Computed values

Task: estimate the r²SCAN result for NpPd5Al2 [I4/mmm] (remark: not the ground state).
Answer: E_form -0.8 eV per atom